Computed values

An O atom (bonded to 4 Zn at 1.93 to 2.04 Å) in amorphous In-Zn oxide (In:Zn = 1:5) (defect-free, quenched sample 4) was studied in r2SCAN (remark: such values missed their lab check; a learned potential made the glass), where its ¹⁷O quadrupolar coupling constant C_Q equals -2.31 MHz and its EFG asymmetry parameter η equals 0.56.

2H-WSe2 (P63/mmc) doped on the Se site to F/(F + Se) = 6.25% (2.0×10²¹ cm⁻³) (bulk layered material, dopants in the neutral charge state, periodically repeated, pristine-host r2SCAN+rVV10 cell, Cs (m) point symmetry at the dopant site, without SOC) was studied in HSE06 on r2SCAN+rVV10 geometries (remark: not checked against measurements; another form is close in energy, and other methods may prefer it), where its theoretical average position of the spin-majority impurity-derived gap band with respect to the valence band top equals 0.11 eV, its theoretical lower edge of the majority-spin in-gap impurity band relative to the VBM equals -0.01 eV, its theoretical energy from the top of the valence band to the top of the majority-spin impurity band within the bandgap equals 0.28 eV, its occupancy of the majority-spin in-gap impurity band equals 100 %, its F site-projected character of the majority-spin impurity band (IB) within the bandgap equals 5 % and its contribution of the atoms neighboring F to the majority-spin in-gap impurity band equals 73 %.

A Zn atom (bonded to 4 O; 3.44 Å from the defect) at an O vacancy holding one H (charge -1; as H on metal; the missing O was bonded to 3 In; nearest metals In at 2.1 Å, In at 2.2 Å, In at 2.3 Å, Zn at 3.1 Å and Zn at 3.2 Å) in amorphous In-Zn oxide (In:Zn = 1:1) was studied in LAK on r2SCAN geometries (remark: such values missed their lab check; a learned potential made the glass; it may ionize in a larger cell; metals trap two of the electrons, and in HSE06 such forms are almost never as stable as charge +1), where its C_Q (e²qQ/h) of ⁶⁷Zn equals 36.1 MHz.

Within rev-vdW-DF2, the band of the O-H stretch of hydrogen-bonded OH bonded to Si (the lower in wavenumber of 2 such; one mode per cell) at the reacting site after the step Ru(chd)(CO)3 → Ru(chd)(CO)2* + CO (chd = 1,3-cyclohexadiene) on α-cristobalite SiO2(101) with 4.9 single silanols per nm² (1.6 nm² cell) (remark: the product may have lower forms) is found to have a mean bond distance of the stretching bonds of 0.980 angstrom.

Within r2SCAN+rVV10, the reaction Si-O + H2S → Si-SH + H-O of one molecule with one Si-O bond in organosilicate glass (SiCOH) with one methyl group to three Si (modelled as Si30C10O55H30) (at one 1.63 Å bond picked for a low transition state, with the attacked Si bonded to 4 O, and the leaving O to 2 Si at an angle of 126° to the bond) (remark: barely checked against measurements; the glass is a bond-switching model; probably about 0.2 eV too low, to judge by coupled cluster on molecules) is found to have a transition-state energy relative to the gas-phase molecule and pristine glass of 1.22 eV and a barrier height from the molecule's lowest-energy configuration adjacent to the bond of 1.66 eV.

HCl(ads) → Cl(ads) + H(ads) on CoSi2(111) (Si termination) with 9.9 Cl nm⁻² preadsorbed (cell cross-section 1.12 nm^2) was studied in rev-vdW-DF2 (remark: this method missed its lab check on clean surfaces' barriers; the layer has a lower arrangement that the search missed; the surface itself rearranges; counts from the reactant's rearranged layer; may include a further rebuilding of the surface), where its E_TS − E(gas-phase reactant) equals 0.86 eV and its ΔE_a,app (covered − clean), with gas-phase reference states equals 0.86 eV.

Intact adsorbed AlH3(NMe3) on clean Ru(0001) surface (adsorption density 0.99 nm⁻²) was studied in r2SCAN on r2SCAN+rVV10 geometries, where its work function (WF) of the surface with the adsorbed species equals 2.66 eV.

Mo36Si54N10 with an amorphous structure (liquid-quenched, without atomic vibrations) was studied in PBEsol + Kubo-Greenwood (remark: the same calculation in r2SCAN missed its lab check on glasses; the true value may be far higher, owing to localization; glasses richer in Si come out far too low; quenched so fast that a real film may be bonded otherwise; a learned potential made the glass), where its residual resistivity equals 312 μΩ cm.

Within rev-vdW-DF2, the reaction 1/2 [CoCl2]2(g) + Si2Cl6(g) → Co(s) + 2 SiCl4(g) (remark: this method missed its lab check, putting depositions too far uphill) is found to have an electronic reaction energy ΔE_r of -2.29 eV, a Gibbs reaction energy at 200 °C, all gases at 1 bar each of -2.34 eV, a Gibbs reaction energy at 300 °C, all gases at 1 bar each of -2.35 eV and a Gibbs reaction energy at 400 °C, all gases at 1 bar each of -2.35 eV.

Within r2SCAN+rVV10//rev-vdW-DF2, SiH3N(CH3)2 adsorbed on Si-terminated MnP-type RhSi(011) (axes b < a < c) precovered with 3.8 PF3 per nm² (cell cross-section 1.58 nm^2) (remark: the same calculation in rev-vdW-DF2 missed its lab check on clean surfaces; the layer rearranges into a higher form than its reference, and a lower one may exist; an adsorbed state may be short-lived; it may split as it lands) is found to have an E_ad (negative = bound) of -1.10 eV and an adsorption energy relative to that on the clean surface (positive = destabilized) of 0.89 eV.

Within r2SCAN, a palladium-for-lead substitution in PZT 50/50 (space group R3m, rhombohedral) (Wyckoff 3a site, 9-fold coordinated by O, mean neighbour distance 2.77 Å) is found to have a Q_Bader(Pd), q = 0 of 0.80 e, a Q_Bader(Pd), q = -1 of 0.49 e and a Q_Bader(Pd), q = -2 of 0.11 e.

An antimony-for-aluminum substitution in Al1 In1 P2 (space group P-4m2, tetragonal) was studied in r2SCAN with HSE06 band edges, where its (2+/1+) thermodynamic transition level above the valence band edge equals 0.86 eV, its (2+/1+) thermodynamic transition level below the conduction band edge equals 1.40 eV, its (1+/0) thermodynamic transition level above the valence band edge equals 1.27 eV, its donor ionization energy (1+/0) equals 0.99 eV, its acceptor ionization energy (0/1-) equals 2.10 eV and its (0/1-) thermodynamic transition level below the conduction band edge equals 0.16 eV.

Within HSE06, a gallium–nitrogen defect pair (Ga_Ge–N_Ge) in germanium (at the measured lattice, charge -1, spin 1/2, about C3v symmetry, nucleus: Ge with 4 Ge at 2.44 to 2.50 Å, 2.5 Å from the atom with the most spin, mean of 6 alike) (remark: the cell is far too small for this state; sensitive to the k-mesh) is found to have a N↑ − N↓ in the atom's Voronoi cell of 0.021 electrons, a site-projected net spin of s character (PAW sphere) of 0.004 electrons, a p-orbital spin population in the atom's PAW sphere of 0.004 electrons and an atomic d spin population ρ_d (PAW sphere) of 0.001 electrons.

An O atom (in CH3AlClO3; bonded to O and Al; accepting an H bond from O) of the adsorbed product of the step O-AlMeCl* + O3 → O-AlCl(OOOMe)* (earlier: AlMe2Cl monomer binds at O-H and loses Me as CH4) on hydroxyl-terminated α-Al2O3(0001) at a bridging OH coverage of 15.3 nm⁻² (adsorption density 0.73 nm⁻²) was studied in r2SCAN ΔSCF on r2SCAN+rVV10 geometries (remark: not checked against measurements; the product may have lower forms; less sure, as electrons probably drifted into a level that the hole pulls down), where its O 1s core-electron binding energy shift (ΔCEBE) relative to O bound to O in an isolated O3 molecule equals -5.65 eV and its final-state contribution to the O 1s core-level shift relative to O bonded to O in gas-phase O3 equals -1.89 eV.

An O atom (bonded to 1 In and 2 Ga; 2.85 Å from the defect) at an O vacancy with one H 2.5 Å away (charge -1; as H on metal; the missing O was bonded to 2 Ga and 1 Zn; the metals nearest to the vacant site are Ga at 1.4 Å, Zn at 1.6 Å, Ga at 2.9 Å, Ga at 3.4 Å and Zn at 3.4 Å) in amorphous 2:3:1 indium-gallium-zinc oxide was studied in r2SCAN (remark: such values missed their lab check; a learned potential made the glass; metals trap two of the electrons, and in HSE06 such forms are almost never as stable as charge +1), where its ¹⁷O quadrupolar coupling constant C_Q equals 3.77 MHz and its EFG asymmetry parameter η equals 0.32.

Within HSE06, the F_O defect in a-In-Ga-O (In/Ga = 1/5) (mean over 9 sites with 2 Ga around the defect's anion, Fermi level at the conduction band minimum, against ½F2 and ½O2) (remark: a learned potential made the glass; not checked against measurements) is found to have an energy required to form the defect in charge state +1 of -0.32 eV.

Within r2SCAN ΔSCF on r2SCAN+rVV10 geometries, an I atom (bonded to 2 Zr of the surface) of reacted TiI4 (split into I3Ti (on O and Zr) and I (on Zr)) on pristine (-111) facet of m-ZrO2 (adsorption density 0.75 nm⁻²) (remark: its lab check passed, but had no case like this; other products may be lower) is found to have an I 3d5/2 binding energy (referenced to the vacuum level of the adsorbate-free surface, calibrated to one measured line) of 623.87 eV.

Within HSE06, O interstitial near the amorphous HfO2/amorphous InGa3Zn2O8 interface (0.4 Å into the amorphous InGa3Zn2O8 from interface 2, bonded to 1 Ga + 1 Hf + 1 O at charge 0, bonded to 1 Ga + 2 Hf + 1 Zn at charge -2) (remark: one site in one model; a metastable level; the glass itself may hold the carrier; this method missed its lab check; includes rebonding) is found to have an ε_vert(-1→0) − E_VBM(a-InGa3Zn2O8) of 0.09 eV, a Franck-Condon shift in the final state of the -1 → 0 charge transition of 2.18 eV and a ΔQ (0/-1) of 4.7 amu^½ Å.

Co on La's site in hexagonal La2O3 (space group P-3m1) (charge +3, spin 5/2, about Cs symmetry, nucleus: La with 7 O at 2.35 to 2.69 Å, 3.97 Å from the atom with the most spin, mean of 2 alike) was studied in r2SCAN on HSE06 geometries (remark: hardly checked against measurements for such a metal; a lower, rearranged state exists; the isotropic part lacks core polarization), where its A_iso(¹³⁹La) equals 4.07 MHz and its anisotropic ¹³⁹La hyperfine coupling constant b (A∥ = a + 2b) equals 1.01 MHz.

gaseous GeCl2(PMe3) (name: dichloro(trimethylphosphine)germanium) was studied in binary-encounter-Bethe (BEB) theory on G0W0 levels//ωB97X-D3(BJ) (remark: this method missed its lab check), where its peak total electron-impact ionisation cross-section equals 24.6 Å².

Within r2SCAN+rVV10, TMIn on the bare RuO2(110) surface (associative (non-dissociative) adsorption at 0.85 nm⁻²) (remark: the slab's magnetism is unchecked; the slab's magnetism is probably much exaggerated; at best metastable, as a reacted form is lower in r2SCAN+rVV10) is found to have an energy cost of deforming the surface to its adsorbed geometry of 0.12 eV, an adsorbate strain energy (distortion/interaction analysis) of 0.46 eV, an interaction term of the adsorption energy, with adsorbate and surface in their deformed geometries of -2.05 eV and a nonlocal dispersion contribution to the adsorption energy of -0.52 eV.

The silicon self-interstitial in 3C-silicon carbide (overall spin moment 1 μB when the defect charge is +1, 0 μB when it is 0) was studied in HISS (remark: one charge is never the lowest (negative U); from an extrapolated curve; such barriers missed their lab check, and real ones can be far lower), where its classical activation energy for hole capture at charge 0, from the CC diagram equals 1.73 eV.

Within HSE06, Ni on Al's site in wurtzite AlN (space group P63mc) (charge +1, spin 1, about C3v symmetry, nucleus: Al with 4 N at 1.88 to 1.90 Å, 3.14 Å from the atom with the most spin, mean of 6 alike) (remark: may be spin-contaminated; the sign means little, as η is near 1) is found to have an aluminum-27 nuclear quadrupole coupling eQV_zz/h of 2.46 MHz and an EFG asymmetry parameter η of 0.93.

the gas-phase oxidative addition IrCp(CO) + HBr → IrHCpBr(CO) was studied in r2SCAN-D4//ωB97X-D3(BJ) (remark: the same calculation in ωB97M-V missed its lab check on transition metals' reaction enthalpies; strong spin-orbit coupling is left out), where its enthalpy change from reactants to products at 298 K equals -254.6 kJ mol⁻¹.

A Ga atom (in CH3Ga; bonded to C, and to 3 O of the surface) of the adsorbed product of the step O-H* + O-GaMe2* → (O)2GaMe* + CH4 (earlier: GaMe3 binds at O-H and loses Me as CH4) on (0001)-oriented wurtzite-phase ZnO, surface-hydroxylated to 5.6 bridging OH groups/nm² (adsorption density 0.92 nm⁻²) was studied in r2SCAN on r2SCAN+rVV10 geometries (remark: the slab has an unscreened polarization field; the product may have lower forms), where its Ga Bader charge (ground state) equals 1.65 e, its Bader charge on Ga in the core-hole state, including the charge of the hole equals 1.98 e and its increase in the adsorbate's Bader electron population with the core hole (an overestimate of the charge transfer) equals 0.44.

the reaction Ni(CH2CHCH2)(Cp)* + H* → Ni(Cp)* + CH3CHCH2* on Si-terminated NiSi2(111) precovered with 5.2 H per nm² (cell cross-section 1.15 nm^2) was studied in harmonic transition-state theory on r2SCAN+rVV10//rev-vdW-DF2 (remark: the same calculation in rev-vdW-DF2 missed its lab check on clean surfaces' barriers; the barrier may be too high, as the path starts above the reactants' lowest state; a lower path, on which other bonds change too, may exist; the path may rise further; only an estimate, as no saddle converged; may be too fast, as any rise to the separated fragments isn't counted), where its log₁₀(k_1/s⁻¹), forward step, per site with θ = 1 for each adsorbed reactant, T = 200 °C equals -7.8, its log₁₀(k_1/s⁻¹), forward step, per site with θ = 1 for each adsorbed reactant, T = 300 °C equals -4.1 and its log₁₀(k_1/s⁻¹), forward step, per site with θ = 1 for each adsorbed reactant, T = 400 °C equals -1.5.

A platinum-for-titanium substitution in antiferrodistortive strontium titanate (charge -1, spin 1/2, about C1 symmetry, nucleus: Ti with 6 O at 1.79 to 2.03 Å, 3.93 Å from the atom with the most spin) was studied in DD-PBE0 on HSE06 geometries (remark: some of the distortion may be the host's own), where its N↑ − N↓ in the atom's Voronoi cell equals 0.051 electrons.

diffusion of the interstitial H along the coincidence interface of Al3Sc(111) with N-terminated TiN(111) (matched at 1:4 surface cells, rotated by 0°, TiN strained by -3.4% and -3.4%) was studied in r2SCAN (remark: this method missed its lab check; an idealized interface), where its barrier height for diffusive migration along [10-1] equals 0.76 eV, its barrier height for diffusive migration along [-12-1] equals 0.76 eV, its migration barrier along the easiest direction, referenced to bulk equals 0.60 eV and its migration barrier in the easiest direction minus the bulk's, plus the segregation energy equals -0.30 eV.

Within HSE06 on r2SCAN+rVV10 geometries, zinc- and zirconium-codoped wurtzite GaN, with 8.33% and 8.33% of cation sites occupied, respectively ((0001) film, +2% biaxial strain, Ga40Zn4Zr4N48 SQS cell, homogeneous polarization switching via the h-BN-like structure) is found to have a theoretical energy gap (at the transition state) of 2.6 eV.

single Ca atom on freestanding 1H-MoTe2 monolayer with one Te vacancy in the top Te layer (deposited from above, final relaxed position, 62 atoms in the periodic sheet) was studied in r2SCAN+rVV10, where its HOMO energy relative to the vacuum level on the atom's side equals -4.53 eV and its LUMO energy referenced to vacuum at the atom-bearing face equals -3.63 eV.

Within HSE06 (relaxed in HSE06), the fluorine-on-oxygen substitutional defect in amorphous indium-gallium-zinc oxide (In:Ga:Zn molar ratio of 3:1:1) (at an O site with original In–O bond lengths of 2.06, 2.06 and 2.17 Å) (remark: a learned potential made the glass; not checked against measurements; one site in one model; it settled at another place or with other bonds; includes a lasting rearrangement of the glass) is found to have a Fermi level, counted upwards from the conduction band minimum, at which the ion takes two electrons and parts into a neutral O vacancy and a distant ion (charge +1) of 0.55 eV.

gaseous SnMe(NMe2) (name: (dimethylamido)(methyl)tin) was studied in binary-encounter-Bethe (BEB) theory on G0W0 levels//ωB97X-D3(BJ) (remark: not checked against measurements), where its total electron ionization cross section at 10 eV equals 0.807 Å², its total electron ionization cross section at 12 eV equals 1.84 Å², its total electron ionization cross section at 15 eV equals 3.75 Å², its total electron ionization cross section at 20 eV equals 7.64 Å², its total electron ionization cross section at 30 eV equals 12.8 Å² and its total electron ionization cross section at 50 eV equals 16.4 Å².